scheelite-type BaMoO4 (I41/a), (001) surface / r²SCAN / adsorption energy (E_ad) of an intact H2O molecule with the exchange-correlation functional employed: -0.71 eV